* Cu₆Cr₃RhMo₄O₂₄ (R3̄, no. 148): HSE06 calculated lowest direct bandgap 1.93 eV
* Sb₂S₃ (Pnma, no. 62): HSE06+D3 calculated lowest direct bandgap 1.68 eV, mass per unit volume 4.91 g/cc [experimental value: smallest direct gap 1.72 eV (single crystal, optical absorption), density 4.63 g/cm³ (stibnite, specific gravity of mineral)]
* CdTeO₃ (Pbca, no. 61): HSE06 calculated lowest direct bandgap 3.54 eV
* PbTi2SnW2O12 (Pc): HSE06 calculated lowest direct bandgap 2.68 eV
* ZnIr₂Se₄ (Fd3̄m, no. 227): HSE06 calculated lowest direct bandgap 1.70 eV
* LiBeAl₃(NO₂)F₁₃ (R3m, no. 160): HSE06 calculated lowest direct bandgap 5.21 eV
* AlGe₂As (I4̄2d, no. 122): HSE06 calculated lowest direct bandgap 1.07 eV, mass per unit volume 4.33 g/cc, ΔE vs. competing phases 288 meV per atom
* Zr₂O₃S (P4/nmm, no. 129): HSE06 calculated lowest direct bandgap 2.76 eV